First-principles data

## clean anatase TiO₂(101) surface, surface Ti atom (bonded to 4 O, and to 2 F of the adsorbate; 0.6 Å below the adsorbate-free surface's top heavy atom) beside reacted F2 (split into 2 × F (on Ti)), coverage = 0.86/nm2
HSE06 ΔSCF on r2SCAN+rVV10 geometries results
remark: its lab check passed, but had no case like this; its calibration, in a metal, may not carry over; other products may be lower; less sure, as electrons probably drifted into a level that the hole pulls down; less sure for a transition metal in a compound
Ti 2p3/2 BE (vs. E_vac of the adsorbate-free surface, one-point calibration to experiment): 464.35 eV

## clean (100) surface of TiN, surface Ti atom (bonded to 5 N, and to Cl of the adsorbate; 0.1 Å above the adsorbate-free surface's top heavy atom) beside reacted ClF3 (split into Cl (on Ti) and 3 × F (on Ti)), coverage = 0.86/nm2
r2SCAN ΔSCF on r2SCAN+rVV10 geometries results
remark: its lab check passed, but had no case like this; its calibration, in a metal, may not carry over; other products may be lower
Ti 2p3/2 core-level binding energy (CLBE, Fermi-level reference, aligned to one measured peak): 455.41 eV

## pristine (001) facet of C54-type TiSi₂, surface Ti atom (bonded to 8 Si, and to F of the adsorbate; level with the adsorbate-free surface's top heavy atom) beside intact adsorbed CHF3, coverage = 0.64/nm2
RPBE ΔSCF on r2SCAN+rVV10 geometries results
remark: its lab check passed, but had no case like this; the thin slab distorts; the surface is metastable, as it has a lower form; its calibration, in a metal, may not carry over
Ti 2p3/2 core-level binding energy (CLBE, Fermi-level reference, aligned to one measured peak): 453.91 eV

## sandwich of non-crystalline Al₂O₃ between TiN(001) slabs (oxygen content raised by 5.2 atoms per nm²), Ti atom (bonded to 5 N at 2.05 to 2.16 Å; 2.2 Å from the defect's centre; 4.3 Å into the electrode from the electrode's outer plane) at an N vacancy (4.3 Å into the electrode from the electrode's outer plane) in a stack
PBEsol ΔSCF on r2SCAN geometries results
remark: atoms' shifts narrowly missed their lab check; one small model of the interface; the stack has a lower, rebuilt form
Ti 2p3/2 core-electron binding energy (CEBE) from the Fermi level, with one-line calibration to experiment: 455.20 eV
Ti 2p binding energy shift with respect to the average peak position within the electrode without the defect: -0.29 eV
Ti 2p ΔBE (initial-state part, ref. mean BE inside the electrode without the defect): -0.33 eV
final-state shift ΔE_final(Ti 2p) from the defect-free electrode-interior average: 0.04 eV

## amorphous ZrO2 between TiN(001) electrodes, mean line of the regular Ti atoms inside the electrode in a stack
PBEsol ΔSCF on r2SCAN geometries results
remark: one small model of the interface; the stack has a lower, rebuilt form
Ti 2p3/2 core-electron binding energy (CEBE) from the Fermi level, with one-line calibration to experiment: 455.57 eV

## orthorhombic Hf0.5Zr0.5O2 between TiN(111) electrodes with 5.6 more O per nm², Ti atom (bonded to 1 O at 2.00 Å and 6 N at 2.12 to 2.23 Å; bonded to the added O; 2.5 Å into the electrode from the electrode's outer plane that the polarization points away from) at interstitial O (2.6 Å into the electrode from the electrode's outer plane that the polarization points towards) in a stack
LAK ΔSCF on r2SCAN geometries results
remark: atoms' shifts narrowly missed their lab check; one small model of the interface; the oxide has a head-to-head domain wall
Ti 2p3/2 core-electron binding energy (CEBE) from the Fermi level, with one-line calibration to experiment: 455.43 eV
Ti 2p binding energy shift with respect to the average peak position within the electrode without the defect: 0.41 eV

## Mo(110) with half a monolayer of O adsorbed at three-fold hollows in a (2×1) pattern, Ti atom (in Cl2Ti; bonded to 2 Cl, and to 2 O and Mo of the surface) of reacted TiCl4 (split into Cl2Ti (on Mo and O) and 2 × Cl (on Mo)), coverage = 0.89/nm2
PBEsol ΔSCF on r2SCAN+rVV10 geometries results
remark: its lab check passed, but had no case like this; its calibration, in a metal, may not carry over; other products may be lower; less sure for a transition metal in a compound
Ti 2p3/2 core-level binding energy (CLBE, Fermi-level reference, aligned to one measured peak): 455.44 eV

## TiN(111)/monoclinic HfO₂(001)/TiN(111) capacitor, Ti atom (bonded to 1 O at 2.00 Å and 3 N at 2.01 to 2.09 Å; in the electrode's outer plane) in a stack
r2SCAN ΔSCF results
remark: atoms' shifts narrowly missed their lab check; one small model of the interface
Ti 2p3/2 core-electron binding energy (CEBE) from the Fermi level, with one-line calibration to experiment: 454.55 eV
Ti 2p BE shift vs. the electrode-interior average: -0.66 eV